At the WC level, a (100)-oriented surface of Co$_2$C (dicobalt carbide) (Pnnm) (4.3 Å film) shows a work function of 4.53 eV.